{"formula": "adsorbed platinum cluster of 2 atoms on clean TiC(100)", "case": "lowest flat-lying form", "xc": "r2SCAN+rVV10", "shortest Pt-Pt internuclear distance in the cluster [angstrom]": 2.70, "shortest bond length to surface C [angstrom]": 1.92, "net atomic charge summed over the cluster, Bader method [e]": -0.74, "μ_spin(cluster), Hirshfeld [Bohr magnetons]": 0.0, "cluster adhesion energy referenced to the unrelaxed gas-phase cluster in its supported shape (positive means bound) [eV]": 7.56}